gas-phase oxidative addition CoCp(CO) + HI → CoHCpI(CO); r²SCAN-D4//ωB97X-D3(BJ) (remark: the same calculation in ωB97M-V missed its lab check on activation energies); activation enthalpy ΔH‡ at 298 K for the triplet pathway from isolated reactants: -36.6 kJ/mol
gas-phase reaction GaMe3 + NH3 → GaMe2(NH2) + CH4; CCSD(T)//PBE0-D3(BJ) (remark: not checked against measurements; the barrier from the reactants' complex may be much higher); apparent enthalpy barrier of the single step at 298 K, relative to infinitely separated reactants: 71.9 kJ/mol
the gas-phase oxygen transfer OsO4 + CO → OsO3 + CO2; r²SCAN-D4//ωB97X-D3(BJ) (remark: the same calculation in ωB97M-V missed its lab check on activation energies; spin-contaminated); singlet TS enthalpy relative to isolated reactants (T = 298 K): 120.3 kJ/mol
gas-phase reaction Sc(OiPr)3 → ScH(OiPr)2 + Me2CO; PBE0-D3(BJ) (remark: not checked against measurements; the saddle lies below the separated products; a lower saddle may have been missed); ΔH‡ (298 K), one step: 125.0 kJ/mol; ΔS^‡ for one step at 298 K, 1 bar: -22 J/(mol K)
vapor-phase oxidative addition (OA) step Ru(CO)₄ + CH₃OH → RuH(CH₃O)(CO)₄; PBE0-D3(BJ)//ωB97X-D3(BJ) (remark: the same calculation in ωB97M-V missed its lab check on activation energies); singlet TS enthalpy relative to isolated reactants (T = 298 K): 72.9 kJ/mol
gas-phase reaction AlH2(hfac) → Al(hfac) + H2, hfac: hexafluoroacetylacetonate; r²SCAN-D4//ωB97M-V (remark: the same calculation in ωB97M-V missed its lab check on main-group barriers; the program warned about an electronic state); enthalpy of activation at 298 K for a single step: 299.4 kJ/mol
MoBr₃ + CH₃Br abstraction channel of the gas-phase MoBr₄ + CH₃ reaction; PBE0-D3(BJ)//ωB97X-D3(BJ) (remark: the same calculation in ωB97M-V missed its lab check on activation energies); ΔH‡(298 K) from separated reactants on the quartet surface: 11.3 kJ/mol
SiBr₄ + Al(CH₃)₂Cl → SiBr₃Cl + Al(CH₃)₂Br (gas-phase ligand exchange); PW6B95-D3(BJ)//ωB97X-D3(BJ) (remark: not checked against measurements); singlet TS enthalpy relative to isolated reactants (T = 298 K): 50.3 kJ/mol
gas-phase reaction AlCl2(NHEt) → AlHCl2 + HN=CHMe; ωB97M(2)//PBE0-D3(BJ) (remark: not checked against measurements; the saddle lies below the separated products); ΔH‡ (298 K), one step: 148.0 kJ/mol
SiH₂Cl₂ + SiH₄ → SiH₃SiHCl₂ + H₂ (silylation, gas phase); r²SCAN-D4//ωB97X-D3(BJ) (remark: not checked against measurements); singlet TS enthalpy relative to isolated reactants (T = 298 K): 248.1 kJ/mol
the gas-phase reaction CH3NH2 → CH2NH + H2; ωB97M-V//PBE0-D3(BJ) (remark: this method missed its lab check on main-group barriers); enthalpy of activation at 298 K for a single step: 433.7 kJ/mol
gas-phase proton-transfer reaction SiH(CH₃)₃ + N₂H₄ → SiH(CH₃)₂(NHNH₂) + CH₄; CCSD(T)//ωB97X-D3(BJ) (remark: the same calculation in ωB97M-V missed its lab check on activation energies); singlet TS enthalpy relative to isolated reactants (T = 298 K): 196.7 kJ/mol
the gas-phase ligand exchange MoOF4 + SiH2Cl2 → MoH(O)F3 + SiHCl2F; PBE0-D3(BJ)//ωB97X-D3(BJ) (remark: not checked against measurements); singlet TS enthalpy relative to isolated reactants (T = 298 K): 70.0 kJ/mol
the gas-phase reaction SiBr4 + NH3 → SiBr3(NH2) + HBr; r²SCAN-D4//PBE0-D3(BJ) (remark: not checked against measurements; the barrier from the reactants' complex may be much higher); apparent enthalpy barrier of the single step at 298 K, relative to infinitely separated reactants: 51.4 kJ/mol
gas-phase reaction Mo(NtBu)2(NMe2)2 + H2 → Mo(NtBu)2H(NMe2) + HNMe2; r²SCAN-D4//PBE0-D3(BJ) (remark: not checked against measurements); apparent enthalpy barrier of the single step at 298 K, relative to infinitely separated reactants: 113.1 kJ/mol
gas-phase reaction CH2C(OH)CHCO → CH2CCCO + H2O; ωB97M(2)//PBE0-D3(BJ) (remark: the same calculation in ωB97M-V missed its lab check on main-group barriers); enthalpy of activation at 298 K for a single step: 269.2 kJ/mol
gas-phase reaction MoF6 + Si(NH2)4 → Mo(NH2)F5 + SiF(NH2)3, second reactant: a molecular model of an amino group; surface modeled: silicon nitride; PBE0-D3(BJ)//ωB97X-D3(BJ) (remark: not checked against measurements); singlet TS enthalpy relative to isolated reactants (T = 298 K): 18.8 kJ/mol
the gas-phase oxidative addition RhCl3 + NH3 → RhH(NH2)Cl3; CCSD(T)//ωB97X-D3(BJ) (remark: the same calculation in ωB97M-V missed its lab check on activation energies; a ground state's spin is unsure; a large T1 diagnostic; its basis overbinds saddles with such heavy atoms, so the barrier is probably too low); activation enthalpy ΔH‡ at 298 K for the triplet pathway from isolated reactants: 55.5 kJ/mol
the gas-phase reaction HfCl4 + SiH3NHSiH3 → Hf(N(SiH3)2)Cl3 + HCl, second reactant: a molecular model of an imide bridge; surface modeled: silicon nitride; PBE0-D3(BJ)//ωB97X-D3(BJ) (remark: not checked against measurements; the saddle lies below the separated products; another of the model's groups binds in the highest saddle, which may lie too low); singlet TS enthalpy relative to isolated reactants (T = 298 K): 54.1 kJ/mol
the gas-phase reaction W(NMe2)6 → WH(NMe2)5 + MeN=CH2; PBE0-D3(BJ) (remark: not checked against measurements); ΔH‡ (298 K), one step: 247.9 kJ/mol; ΔS^‡ for one step at 298 K, 1 bar: 17 J/(mol K)
the gas-phase reaction CH3CH(CH3)OH → CH3CHCH2 + H2O; PBE0-D3(BJ) (remark: the same calculation in ωB97M-V missed its lab check on main-group barriers); enthalpy of activation at 298 K for a single step: 260.1 kJ/mol; activation entropy ΔS‡ at 298 K, 1 bar, one step: 1 J/(mol K)
the gas-phase reaction BiH2(NHMe) → BiH3 + HN=CH2; r²SCAN-D4//PBE0-D3(BJ) (remark: not checked against measurements); ΔH‡ (298 K), one step: 268.3 kJ/mol
gas-phase reaction Al(iPr-amd)(CH3)2 → Al(CH3CH(CH3)NC(CH2)NCH(CH3)CH3)(CH3) + CH4, iPr-amd: N,N'-diisopropylacetamidinate; optB88-vdW//PBE0-D3(BJ) (remark: the same calculation in ωB97M-V missed its lab check on main-group barriers); enthalpy of activation at 298 K for a single step: 236.6 kJ/mol
the gas-phase reaction CoCp(CO) + Si(OH)(OSiH3)3 → CoH(OSi(OSiH3)3)Cp(CO), second reactant: a molecular model of a lone silanol; surface modeled: silica; r²SCAN-D4//ωB97X-D3(BJ) (remark: not checked against measurements); singlet TS enthalpy relative to isolated reactants (T = 298 K): 27.2 kJ/mol
gas-phase reaction SiH2Br2 → SiHBr + HBr; r²SCAN-D4//ωB97M-V (remark: the same calculation in ωB97M-V missed its lab check on main-group barriers; the saddle lies below the separated products); enthalpy of activation at 298 K for a single step: 249.6 kJ/mol
gas-phase silylation Ni(acac)2 + SiH4 → Ni(SiH3)(acac) + Hacac, Hacac: acetylacetone (enol), acac: acetylacetonate; ωB97M-V//ωB97X-D3(BJ) (ωB97X-V for some structures) (remark: not checked against measurements; the saddle lies below the separated products; a ground state's spin is unsure); activation enthalpy ΔH‡ at 298 K for the triplet pathway from isolated reactants: 140.9 kJ/mol
gas-phase reaction Ru(C6H6) + C6H5OH → RuH(OC6H5)(C6H6), second reactant: a molecular model of a phenolic hydroxyl; surface modeled: an oxidised carbon mask, or a resist; PW6B95-D3(BJ)//ωB97X-D3(BJ) (ωB97X-V for some structures) (remark: not checked against measurements; another of the model's groups binds in the highest saddle, which may lie too low); singlet TS enthalpy relative to isolated reactants (T = 298 K): -49.3 kJ/mol
SiBr₄ + Si₂H₆ → SiHBr₃ + SiH₃SiH₂Br (gas-phase ligand exchange); PW6B95-D3(BJ)//ωB97X-D3(BJ) (remark: not checked against measurements); singlet TS enthalpy relative to isolated reactants (T = 298 K): 158.1 kJ/mol
gas-phase reaction cyclo[CH(SiH3)CHCHCHCH] → CpH + SiH2; optB88-vdW//PBE0-D3(BJ) (remark: the same calculation in ωB97M-V missed its lab check on main-group barriers); enthalpy of activation at 298 K for a single step: 248.8 kJ/mol
the gas-phase reaction Fe(iPr-amd)3 + H2O → Fe(OH)(iPr-amd)2 + HiPr-amd, iPr-amd: N,N'-diisopropylacetamidinato; ωB97M(2)//PBE0-D3(BJ) (remark: not checked against measurements; a ground state's spin is unsure; the barrier from the reactants' complex may be much higher); apparent enthalpy barrier of the single step at 298 K, relative to infinitely separated reactants: 35.2 kJ/mol
the gas-phase reaction Ta(tBu)Cl4 → TaHCl4 + Me2C=CH2; ωB97M(2)//PBE0-D3(BJ) (remark: not checked against measurements; the saddle lies below the separated products); ΔH‡ (298 K), one step: 88.7 kJ/mol
the gas-phase reaction Si(CH3)3(OCH3) + cyclo[NHSiH2NHSiH2] → Si(CH3)3(cyclo[NSiH2NHSiH2]) + CH3OH, second reactant: a molecular model of a silazane ring of two Si; surface modeled: silicon nitride; r²SCAN-D4//ωB97X-D3(BJ) (remark: not checked against measurements; a structure keeps a stray imaginary mode); singlet TS enthalpy relative to isolated reactants (T = 298 K): 138.2 kJ/mol